First-principles data

near-interface C dangling bond with three Si back-bonds at SiO2/4H-SiC(1-100), 1.4 Å deep in the 4H-SiC, measured from interface 2 / DFT (r2SCAN) (remark: one site in one model; shallow levels aren't counted) / stable charge state at the VBM of 4H-SiC: 0.00 e / stable defect charge in the n-type limit (EF = E_CBM) of 4H-SiC: -1 e